DFT results

Task: estimate the r2SCAN+rVV10 result for a shorted capacitor of polar (Pca21) Hf0.5Zr0.5O2 (001) on Ti-ended TiN(111) and under Ta-ended TaN(111) (8 cation planes thick, ordered alloy, rock-salt TiN and rock-salt TaN strained to fit the film, abrupt single-domain model, polarization counted from cubic fluorite, polarized away from the top interface, at the interface that the polarization points away from) (remark: not checked against measurements; an electrode reconstructed; the film became distorted at an interface).
Answer: N_contacts/A for O(film)–Ta(electrode) 22.7 per nm², minimum distance between O in the film and Ta in the electrode 2.11 Å, average O(film)–Ta(electrode) bond length 2.18 Å, N_contacts/A for Hf(film)–Ta(electrode) 13.9 per nm², minimum distance between Hf in the film and Ta in the electrode 2.90 Å and average Hf(film)–Ta(electrode) bond length 3.50 Å